monoclinic β-Ga2O3 (C2/m) with 5.56% of the O atoms replaced by F (3.2×10²¹ cm⁻³) (periodic array of neutral dopants, site beside 3 Ga (1 of them tetrahedral), at the undoped r2SCAN lattice, site symmetry m, no spin-orbit coupling) was studied in TASK on r2SCAN geometries (remark: the same calculation in HSE06 missed its lab check; another form is close in energy, and other methods may prefer it), where its optical effective mass along a (undoped host with as many electrons in rigid bands) equals 0.648 m_e, its optical effective mass along b (undoped host with as many electrons in rigid bands) equals 0.576 m_e and its optical effective mass normal to a and b (undoped host with as many electrons in rigid bands) equals 0.571 m_e.

Within r2SCAN-D4//ωB97X-D3(BJ), the gas-phase dissociation Cu(acac)(CNMe) → Cu(acac) + CNMe (CNMe: methyl isocyanide, acac: acetylacetonato) (remark: not checked against measurements) is found to have a bond dissociation energy at 0 K of 2.20 eV.

Within r2SCAN on r2SCAN+rVV10 geometries, a surface O atom (bonded to Si, and to Hf of the adsorbate; 0.4 Å below the adsorbate-free surface's top heavy atom) beside the adsorbed product of the step O-Hf(C5H5)(NMe2)2* + O3 → O-Hf(NMe2)2(C5H5O3)* (earlier: HfCp(NMe2)3 binds at O-H and loses NMe2 as HNMe2) on α-cristobalite SiO2(101) with 4.9 single silanols per nm² (coverage 0.61 per nm²) (remark: the product may have lower forms) is found to have a Bader charge of O (ground state) of -1.48 e and a Bader charge of O (with the core hole, counting its charge) of -0.84 e.

Within ωB97M-V//ωB97X-D3(BJ), the gas-phase dissociative electron attachment e⁻ + RhCp(CO)(OH2) → Rh(CO)(OH2)⁻ + Cp (remark: not checked against measurements) is found to have a thermochemical threshold energy at 0 K of 1.96 eV.

Within optB88-vdW//r2SCAN+rVV10, an inhibitor layer of benzaldehyde (bound by benzaldehyde → benzaldehyde*) on amorphous HfO2 with 6.7 OH per nm² (1.19 nm² cell) (remark: r2SCAN+rVV10 missed its lab check on layers' densities and losses; one more molecule would fit; one patch of a glass that a learned potential made; this layer may not form) is found to have a reaction energy per added molecule (from 0 to 0.8 per nm²) of -1.38 eV and a reaction energy per added molecule (from 0.8 to 1.7 per nm²) of -0.89 eV.

gaseous AsO2(OH) (name: hydroxodioxoarsenic) was studied in binary-encounter-Bethe (BEB) theory on Hartree-Fock orbitals with an ωB97M-V threshold (remark: not checked against measurements), where its total electron-impact ionization cross section at 200 eV equals 5.91 Å², its total electron-impact ionization cross section at 500 eV equals 3.70 Å² and its total electron-impact ionization cross section at 1000 eV equals 2.30 Å².

polar orthorhombic (Pca21) HfO2 with Ce on 37.5% of the cation sites (stress-free, one quasi-random Hf20Ce12O64 cell, uniform polarization reversal with oxygen crossing the cation planes, through Pbcm) was studied in r2SCAN+rVV10 (remark: the polar phase is strongly distorted), where its mean travel of the anions relative to the cations equals 0.947 Å and its effective charge of an anion over its travel equals -2.02 e.

Pd2Nb in Immm was studied in RPBE (remark: not checked against measurements), where its ballistic conductance per area (across the (111) plane) equals 0.971 ×10¹⁵ S/m² and its ballistic conductance per area (mean over all planes) equals 0.851 ×10¹⁵ S/m².

Within PBE0-D3(BJ)//ωB97X-D3(BJ), electron-impact ion-pair formation from gas-phase InF(NH2)2 giving In(NH2)2⁺ and F⁻ (remark: not checked against measurements) is found to have a thermochemical threshold energy at 0 K of 8.16 eV.

An H atom (neighbours Ga at 1.56 Å (which has 4 O); nearest O at 2.45 and 2.48 Å) at an O vacancy holding one H (charge -1; as H on metal; the missing O was bonded to 3 Ga; nearest metals Ga at 1.5 Å, Ga at 1.6 Å, Ga at 2.1 Å, Ga at 2.7 Å and Ga at 3.4 Å) in amorphous multicomponent oxide with In, Ga and Zn cations in a mole ratio of 1:4:1 was studied in LAK on r2SCAN geometries (remark: such values missed their lab check, which had only other elements; a learned potential made the glass; metals trap two of the electrons, and in HSE06 such forms are almost never as stable as charge +1), where its quadrupole coupling C_Q of ²H equals 0.076 MHz and its field-gradient asymmetry η equals 0.12.

the reaction CH2CHC(C)O* → CHCHC(C)O* + H* on Ru(10-15) was studied in rev-vdW-DF2, where its C-H distance in the transition state (breaking bond) equals 1.67 Å, its magnitude of the transition state's imaginary frequency (rigid slab) equals 826 cm-1, its net Bader charge on the adsorbate in the transition state equals -1.24 e and its zero-point correction to the forward barrier equals -0.16 eV.

Within LAK on r2SCAN geometries, an O atom (bonded to 1 In and 3 Zn; 3.63 Å from the defect) at interstitial H (charge +1; as a hydroxyl; nearest metals Ga at 2.4 Å, Ga at 2.5 Å, In at 2.5 Å, In at 2.6 Å and Zn at 3.3 Å) in glassy InGaZnO4 (remark: such values missed their lab check; a learned potential made the glass) is found to have a quadrupole coupling C_Q of ¹⁷O of 1.81 MHz.